| Compound | Case | Theory | Remark | Quadrupole coupling C_Q of ¹⁷O [MHz] | Field-gradient asymmetry η |
|---|---|---|---|---|---|
| amorphous-phase InGaZnO$_{4}$ | O atom (bonded to 1 In, 2 Ga and 1 Zn; to 2 Ga and 1 Zn without the defect; 3.39 Å from the defect) at interstitial H (charge +1; as a hydroxyl; nearest metals Ga at 2.3 Å, Ga at 2.4 Å, Zn at 2.6 Å, Zn at 2.6 Å and Ga at 2.9 Å) | r2SCAN | such values missed their lab check; a learned potential made the glass | 2.87 | 0.65 |